Computed values

formula & space group & functional & remark & result \\
\hline
Sm$_{2}$Cr$_{2}$C$_{3}$ & C2/m & r2SCAN meta-GGA & With all its spins parallel, the crystal lies 12 meV per spin above this order in r2SCAN, which is far more than in the model. So its spins don't follow the model, and none of these values can be relied on & Curie Weiss temperature without 4f moments 363 K \\
SmCrS3 & Pnma & r2SCAN meta-GGA & - & Curie Weiss temperature without 4f moments -60 K; fastest magnon speed 12 km/s \\
Sm$_{2}$Tc$_{2}$O$_{7}$ & Fd$\bar{3}$m & r2SCAN meta-GGA & - & Curie Weiss temperature without 4f moments -251 K \\